Computed values

Q: What does r²SCAN give for Pt₃RuCa₂Si₄ (P-4m2)?
A: The incompressibility is 145 GPa.

Task: estimate the r²SCAN result for La₃Ba (P4/mmm).
Answer: net magnetic moment μ 0.00 μB/atom

Task: estimate the r²SCAN + SOC result for alpha-Na₂CO₃.
Answer: valence-band spin splitting 0.00 meV, valence-band spin-splitting constant 0.00 eV Å, spin splitting of the conduction band 0.00 meV and k-linear conduction-band spin-splitting coefficient 0.00 eV Å

Q: What does r²SCAN give for Zr4SnC2Bi (P-6m2)?
A: The closest Zr–C contact distance is 2.32 Å, the closest Zr–Sn contact distance is 3.11 Å and the closest Zr–Bi contact distance is 3.14 Å.